Computed values

r²SCAN run on D022 TiAl3 (I4/mmm), interstitial Rh (remark: with the framework broken) finished: binding energy (BE) of one additional Rh atom = -0.26 eV